Calculated properties

We ran r2SCAN on the (001) facet of tetragonal barium osmium boride (BaOs2B2) (I4/mmm, #139) and found that its E_surf is 0.78 J m⁻².
We ran PBE on the (001) facet of orthorhombic ordered BaGe0.5Si0.5 (Pmmn, #59) and found that its E_surf is 0.24 J m⁻².